* Ta5Ba2O9 (P4/mmm, tetragonal): r²SCAN DOS near EF (about ±0.4 eV) 0.138 states/eV per atom
* Al3Zn9Mo2 (P-3m1, trigonal), neutral Al-on-Zn antisite defect (next to 2 Al, 2 Mo and 6 Zn), 42-atom cell, μi = μi(pure element): HSE (remark: doubtful: it includes the strain energy of another functional's geometry) defect formation enthalpy ΔHf -0.02 eV
* NiSrF4, thin film exposing the (010) face, thickness ≈ 7 Å, indices referred to the ordered cell, Cl substituted for the outermost F: HSE12s electron affinity 2.63 eV
* Mn6Ge2P (P-62m, hexagonal): HSEsol net spin moment 2.13 μB/atom
* AlGa2La4 (R-3m, rhombohedral): SevenNet-l3i5 (machine-learned potential) K0 36 GPa
* Mo2CeCSi2 (P4/mmm, tetragonal): HSE DOS near EF (about ±0.4 eV) 0.585 states/eV per atom
* Ca4H3F5 (Pm, monoclinic): GGA-PBEsol average electron effective mass 1.35 m₀
* AgRbO2(1 0 0) slab (C2/c, monoclinic), 6.5 Å thick film: HSE γ_surf 0.25 J/m2
* Ba4SbBiO (I4mm, tetragonal): GGA-PBEsol hole conductivity effective mass (directional harmonic mean) 0.192 m₀, GH 19.17 GPa, polycrystalline Young's modulus (Hill) 48.43 GPa, stiffness matrix element C11 64.23 GPa, stiffness matrix element C12 22.87 GPa
* Ga3Ag3Ca(0 1 0) slab (P21/m, monoclinic), 8.7 Å thick film: r2SCAN+D4 calculated energy gap 0.00 eV
* MnMg2I6 (P-31m, trigonal), 2D slab, 1 layer thick: SCAN+rVV10 ionisation energy 6.27 eV
* NiPd3Co2 (P1, triclinic): HSE DOS near EF (about ±0.4 eV) 0.317 states/eV per atom, spin polarization near the Fermi level -30.55 %, largest single-site spin moment (m_max) 2.300 μ_B
* NiBe5MgO8 (Immm, orthorhombic): HSE (remark: doubtful) average electron effective mass 0.87 m₀
* Sn3GeSi12 (Cm), neutral Sn-on-Si antisite (site 11 of 12), 32-atom cell: DFT-LDA DOS near EF (about ±0.4 eV) 0.120 states/eV per atom
* Ti2LaBaO6 (P4/mmm, tetragonal), neutral Ti vacancy, 30-atom cell, μi = μi(pure element): r²SCAN defect formation enthalpy ΔHf 6.74 eV
* Ni2SiGe (P21, monoclinic): OFR2 DOS near EF (about ±0.4 eV) 0.413 states/eV per atom
* InBiSb2Te6 (P1, triclinic): r2SCAN+D3(BJ) unit-cell parameter a 4.306 Å, lattice parameter b 4.306 Å, c-axis length 20.64 Å
* Mg4Pd5Bi4 (R3m): MS-B86bl (remark: doubtful: it includes the strain energy of another functional's geometry) E_f -0.52 eV/atom
* Tl2AgPdCl6 (Fm-3m, cubic): optB88-vdW DOS near EF (about ±0.4 eV) 0.250 states/eV per atom
* sodium bisulfide (NaHS) (R3m, rhombohedral), (11-20)-oriented surface, 19.9 Å thick film: r2SCAN+D4 calculated smallest valence-to-conduction band gap at the same k-point 3.901 eV
* ReSSe (I-4m2), N substituting for S, 1 in 8: GGA-PBEsol (remark: doubtful) net spin magnetization integrated over the cell 0.300 μ_B, largest single-site spin moment (m_max) 0.041 μ_B
* AlIn8, thin film exposing the (100) face, approximately 10 Å thick, with Cd on the outermost In sites: GGA-PBEsol DOS near EF (about ±0.2 eV) 0.384 states/eV per atom
* PtSSe (P-3m1, trigonal): rev-vdW-DF2 DOS near EF (about ±0.4 eV) 0.238 states/eV per atom
* Al2Ga2N3P (R3m, rhombohedral): r2SCAN+SOC DOS near EF (about ±0.2 eV) 0.076 states/eV per atom
* Mo2VReTe8 (Pmm2), Br substituting for Te (next to 2 Mo and 1 Re), 6.25% Br: r²SCAN DOS near EF (about ±0.4 eV) 0.318 states/eV per atom, spin polarization near the Fermi level -23.75 %, net spin magnetization integrated over the cell 2.409 μ_B, largest single-site spin moment (m_max) 1.270 μ_B
* Mo3Nb2Ta(1 0 1) slab (P4/mmm, tetragonal), 12.1 Å thick film: GGA-PBEsol work function 3.81 eV
* Ti13Si3 (Pmm2, orthorhombic): HSE DOS near EF (about ±0.4 eV) 0.660 states/eV per atom
* Sn3Ge5 (Pmm2, orthorhombic), Bi-for-Sn substitution (site 1 of 3), 1 of 12 replaced: r2SCAN+D3(BJ) substitution energy E_sub 1.00 eV
* TlHgCsCl6 (P312, trigonal), Cd-for-Tl substitution, 1 of 6 replaced: r²SCAN net spin magnetization integrated over the cell 1 μ_B, largest single-site spin moment (m_max) 0.081 μ_B
* Au4Ag3CdIn (Cm): OFR2 E_f -0.13 eV/atom
* MnFeAs (F-43m): GGA-PBEsol K0 170 GPa
* SrGe2P2 (R-3m), C substituting for P, 1 in 14: HSE DOS near EF (about ±0.4 eV) 0.083 states/eV per atom